Simulation summary

Crystal; Symmetry; Functional; Spin-orbit split-off energy [eV]; Spin-orbit-induced spin splitting in the valence band [meV]; α (VB spin splitting) [eV Å]; Magnitude of the conduction-band spin splitting [meV]; CB spin-splitting coefficient α [eV Å]
RaClF; P4/nmm; r²SCAN + SOC; 0.32; 0.00; 0.00; 0.00; 0.00